formula, system, functional, remark, O 1s BE shift (initial state only) vs. mean O BE of the defect-free film [eV], "O 1s binding energy shift in the initial-state approximation, relative to the same atom without the defect [eV]"
amorphous InGaZnO4 of low density (5.53 g/cm³), "O atom (bonded to 1 In and 2 Ga; 2.72 Å from the defect) at interstitial H (charge +1; as a hydroxyl; nearest metals In at 2.7 Å, In at 2.7 Å, Ga at 2.9 Å, In at 3.6 Å and Ga at 4.0 Å)", r2SCAN, "not checked against measurements; a learned potential made the glass; without the cell's charged background, about 0.2 eV higher per unit of positive charge; with the core hole its sign may differ", -0.22, -0.31